PBEsol ΔSCF on r2SCAN+rVV10 geometries run on OH-terminated α-cristobalite SiO2(101) bearing 4.9 single Si–OH groups per square nanometer, surface O atom (bonded to H and Si, and to W of the adsorbate; donating an H bond to O; 0.2 Å below the adsorbate-free surface's top heavy atom) beside the adsorbed product of the step O-WCl4* + NH3 → O-WCl3(NH2)* + HCl (earlier: WCl5 binds at O-H and loses Cl as HCl), at a coverage of 0.61/nm² (remark: its lab check passed, but had no case like this; the product may have lower forms) finished: O 1s BE (vs. E_vac of the adsorbate-free surface, one-point calibration to experiment) = 538.80 eV, O 1s core-level shift with respect to the substrate line = 0.86 eV